First-principles data

When interstitial Sb in BaMg2Sb2 (P-3m1) is calculated with r²SCAN+rVV10 with HSE06 band edges, the (3+/2+) charge transition level above the VBM is 0.19 eV, the (3+/2+) charge transition level below the CBM is 1.17 eV, the (2+/1+) charge transition level above the VBM is 0.42 eV and the (2+/1+) charge transition level below the CBM is 0.94 eV.

We ran r²SCAN on the (110) face of GeMn$_{5}$ (No. 65) (Mn-terminated, with Mn, Mn and Ge beneath and, on the other side, Mn-terminated, with Mn and Ge beneath) and found that its average surface formation energy is 1.72 J/m^2 and its mean tensile surface stress averaged over in-plane directions is 0.4 N/m.

We ran r²SCAN on the (101) face of Ag$_{2}$Sr (No. 74) (terminated by 2 Ag, with Sr beneath) and found that its change in distance of the outermost Ag atoms from the slab midplane on relaxation is -0.06 Å.

We ran r²SCAN on a substitutionally disordered alloy of FeCo$_{0.233}$Si$_{0.767}$ (No. 221) and found that its ΔH$_{mix}$ is 104.5 meV atom⁻¹, its regular-solution interaction parameter is 1.168 eV per shared site, its net spin magnetic moment per atom is 0.57 Bohr magnetons per atom, its density is 7.24 g/cc and its volume in excess of the Vegard's law prediction is 0.2 %.

We ran r²SCAN+U on the (111) face of F$_{4}$InV (No. 15) (F-terminated, with F, F, F and In$_{2}$V$_{2}$ beneath, from the bulk band edges) and found that its E$_{vac}$ − E$_{CBM}$ is 4.50 eV.

When the (001) face of KO$_{12}$PS$_{2}$Sb$_{2}$ (No. 2) (O-terminated, with S, 2 O, O and K beneath) is calculated with r²SCAN, the computed band gap energy at the crystal face is 4.64 eV.

We ran r²SCAN on the (01$\bar{1}$5) face of CN$_{3}$Sc$_{8}$ (No. 166) (terminated by 2 Sc, with 2 N beneath and, on the other side, terminated by 2 Sc, with CN beneath) and found that its average surface formation energy is 1.52 J/m^2 and its mean tensile surface stress averaged over in-plane directions is 1.4 N/m.

When the $\mathrm{v_{Br}}$ defect in cesium bismuth bromide (No. 164) (site 6i at 0.16 0.84 0.66, in the growth that favours it most) is calculated with r²SCAN+rVV10 with HSE06 band edges, the formation energy with the Fermi level at midgap is 0.76 eV.

When the (100) face of BaCuS$_{3}$Sc (No. 63) (BaCuS3Sc-terminated, with BaCuS3Sc beneath) is calculated with r²SCAN, the surface energy per unit area is 0.80 J/m^2.

We ran r²SCAN on the (101) face of RuTa$_{2}$ (No. 139) (terminated by half a layer of Ru, with Ta beneath) and found that its surface energy per unit area is 3.00 J/m^2.

When the (211) face of A15 AsV$_{3}$ (V-terminated, with VAs beneath) is calculated with r²SCAN, the surface energy per unit area is 2.34 J/m^2.

We ran r²SCAN on the (100) surface of PtCuIn4 (P4/mmm) (ending in PtIn2 over CuIn2) and found that its electron work function is 4.43 eV.

When Ag$_{5}$Ba$_{2}$S$_{6}$Y (No. 12) is calculated with r²SCAN, the distance between the nearest silver and sulfur atoms is 2.39 Å, the distance between the nearest yttrium and sulfur atoms is 2.78 Å and the distance between the nearest barium and sulfur atoms is 3.16 Å.

When the $\mathrm{Mg_{Al}}$ defect in ordered In$_{0.75}$Al$_{0.25}$Sb (No. 215) (in the growth that favours it most) is calculated with r²SCAN+rVV10 with HSE06 band edges, the formation energy at the VBM for charge state 0 is 0.60 eV and the formation energy at the VBM for charge state -1 is 0.63 eV.

When the (010) face of calcium titanate (No. 63) (Ca$_{2}$O$_{2}$-terminated, with O beneath, from the bulk band edges) is calculated with r²SCAN, the valence band maximum below the vacuum level is 4.27 eV.

When the (001) face of PbFCl-type praseodymium oxychloride (No. 129) (Cl-terminated, with Pr beneath) is calculated with r²SCAN (remark: 4f levels left out), the scalar surface stress ½ Tr f (positive if tensile) is 1.7 N/m.

When the $\mathrm{Ba_{Ga}}$ defect in wurtzite gallium nitride is calculated with DD-RSH-CAM (remark: further charges may be stable), the emission FWHM at 300 K for electron capture in charge state 0 is 0.51 eV.

When the (101) face of CoGeSc (No. 62) (ScGe-terminated, with Sc beneath) is calculated with r²SCAN, the site-projected magnetic moment of the outermost Co atoms is 1.07 μ_B.

We ran r²SCAN+U on double perovskite Ca$_{2}$MnO$_{6}$W and found that its distance between the nearest tungsten and oxygen atoms is 1.92 Å, its distance between the nearest manganese and oxygen atoms is 2.16 Å and its distance between the nearest calcium and oxygen atoms is 2.31 Å.

We ran r²SCAN on the (001) surface of SrIrSi2 (Cmcm) (ending in SrIrSi2 over SrIrSi2) and found that its electron work function is 3.66 eV.

When the $\mathrm{H_{i}}$ defect in AgP$_{2}$ScSe$_{6}$ (No. 163) (in the growth that favours it most) is calculated with r²SCAN+rVV10 with HSE06 band edges, the formation energy at the VBM for charge state +1 is 0.58 eV, the formation energy at the VBM for charge state 0 is 2.32 eV and the formation energy at the VBM for charge state -1 is 2.60 eV.

We ran r²SCAN on GeSiO4 (P3121) and found that its formation enthalpy is -2.38 eV per atom.

We ran r²SCAN on the (210) face of O$_{8}$Sr$_{6}$Zr (No. 225) (O-terminated, with Sr$_{2}$ZrO$_{2}$ beneath, from the bulk band edges) and found that its valence band maximum below the vacuum level is 4.89 eV.

We ran HSE06 on the $\mathrm{Mg_{Si}}$–$\mathrm{P_{Si}}$ center in quartz (silica) (No. 154) (remark: the host may rearrange around Mg_Si–P_Si(+1)) and found that its (1+/0) charge transition level above the VBM is 1.28 eV and its (1+/0) charge transition level below the CBM is 6.50 eV.

We ran r²SCAN on Ba/Cu site exchange in Ba$_{2}$Cu$_{5}$F$_{14}$ (No. 15) (charge: 0) and found that its formation energy of a pair of neighbouring anti-site defects is 2.41 eV.

When the $\mathrm{v_{Sn}}$ defect in O$_{8}$SnSr$_{6}$ (No. 225) is calculated with r²SCAN with HSE06 band edges, the no. of unpaired e⁻ (charge -4) is 0.00.

We ran r²SCAN with HSE06 band edges on the $\mathrm{La_{Ca}}$ defect in B$_{2}$Ba$_{2}$CaO$_{6}$ (No. 12) (in the growth that favours it most) (remark: further charges may be stable) and found that its formation energy at the VBM for charge state +1 is -3.49 eV.

When the $\mathrm{C_{Al}}$–$\mathrm{Cl_{O}}$ center in sapphire (aluminum oxide) is calculated with HSE06 (remark: a lower state of C_Al–Cl_O(+3) may be missing; C_Al–Cl_O can rearrange into a lower defect), the pair binding energy for Fermi level at the valence band maximum (positive means attraction) is 0.61 eV.

We ran r²SCAN on tetragonal lanthanum vanadate (No. 141) and found that its E_above_hull is 0.0 meV atom⁻¹, its energy of cohesion is 6.61 eV per atom and its density is 4.62 g/cc.

We ran r²SCAN+rVV10 on S$_{4}$VY (No. 2) and found that its volume is 24.4 A^3/atom.

We ran r²SCAN+rVV10 on ClO$_{3}$TlU (No. 11) and found that its volume is 20.1 A^3/atom.

We ran r²SCAN on the (001) face of BaCoN$_{3}$ (No. 12) (N-terminated, with N beneath) and found that its site-projected magnetic moment of the outermost Co atoms is 1.05 μ_B.